Calculated properties

Cu on In's site near the interface of amorphous HfO2 on amorphous In2O3, 3.2 Å into the amorphous In2O3 from interface 1 / HISS (remark: one site in one model; a metastable level in HSE06; includes a wider rearrangement of the stack) / transition level above valence band of amorphous In2O3 (0/-1): 1.53 eV